* amorphous InGaZnO4 cooled from the melt at 3 K/ps, O atom (bonded to 1 In, 1 Ga and 2 Zn; 3.06 Å from the defect) at interstitial H (charge -1; as H on metal; nearest metals Zn at 1.8 Å, In at 2.0 Å, In at 2.4 Å, Ga at 2.7 Å and Ga at 2.7 Å): LAK on r²SCAN geometries (remark: such values missed their lab check; a learned potential made the glass; usually not the lowest form at this charge) C_Q(¹⁷O) -2.38 MHz
* a-In-Zn-O (cation ratio In:Zn = 1:3), O atom (of a hydroxyl; neighbours Zn at 1.96 Å (which has 4 O), Zn at 2.06 Å (4 O), In at 2.27 Å (6 O); H at 1.007 Å; 1.01 Å from the defect) at interstitial H (charge -1; as a hydroxyl; nearest metals In at 2.3 Å, Zn at 2.4 Å, Zn at 2.6 Å, In at 2.7 Å and Zn at 2.7 Å): LAK on r²SCAN geometries (remark: such values missed their lab check; a learned potential made the glass; it may ionize in a larger cell; metals trap two of the electrons, and in HSE06 such forms are almost never as stable as charge +1) C_Q(¹⁷O) -4.02 MHz, asymmetry parameter η of the electric field gradient tensor 0.31